First-principles data

## free-standing (101) slab of tetragonal (P42/nmc) Hf0.5Zr0.5O2 with 6 cation layers, indices on the 3.6×3.6×5.2 Å cell, Hf/Zr in alternate planes, no passivation, 2 Nd_Hf and 1 V_O per 45 Å² supercell, dopants in the top cation layer
one-shot HSE06 on r²SCAN+rVV10 orbitals and geometries results
remark: not checked against measurements; the doped film is only metastable
neodymium dissolution energy (hexagonal Nd2O3 in, monoclinic HfO2 out): -1.155 eV per Nd

## a free-standing (001) film of 6 cation layers cut from polar orthorhombic (Pca21) ZrO2, polar axis c, 1×2 cell, with 2 × (OH⁻ added on the positive face and H⁺ added on the negative face), doped with 2 Nd for Zr and 1 O vacancy per 53 Å² cell, dopants in the middle layers
one-shot HSE06 on r²SCAN+rVV10 orbitals and geometries results
remark: not checked against measurements; includes a rearrangement of a face
neodymium dissolution energy (hexagonal Nd2O3 in, monoclinic ZrO2 out): -0.142 eV per Nd

## substrate-free HfO2 film 6 cation layers thick, cut parallel to the (001) plane of the monoclinic P21/c crystal, p(2×1), clean surfaces, 2 Nd on Hf sites plus 1 O vacancy per 53 Å², dopants one cation layer below the surface
one-shot HSE06 on r²SCAN+rVV10 orbitals and geometries results
remark: not checked against measurements
neodymium dissolution energy (hexagonal Nd2O3 in, monoclinic HfO2 out): 0.576 eV per Nd